DFT results

When missing O atom with H added, near the boundary of amorphous SiO<sub>2</sub> on amorphous InGaZnO<sub>4</sub> (model 2) (z = 1.3 Å into amorphous InGaZnO<sub>4</sub>, with z = 0 at interface 2) is calculated with HISS (remark: one site in one model; one charge is only metastable; the glass itself may hold the carrier; the passivant doesn't stay bonded at the defect; its depth differs with its charge; the same calculation in HSE06 missed its lab check), the transition level above valence band of amorphous InGaZnO4 (+3/+1) is 3.65 eV. We ran TASK on V_O with added N near the a-Al<sub>2</sub>O<sub>3</sub>/a-InGaZnO<sub>4</sub> interface (z = 1.4 Å into amorphous Al<sub>2</sub>O<sub>3</sub>, with z = 0 at interface 2) (remark: one site in one model; one charge is only metastable; the glass itself may hold the carrier; the same calculation in HSE06 missed its lab check) and found that its transition level above valence band of amorphous InGaZnO4 (+1/0) is -0.45 eV.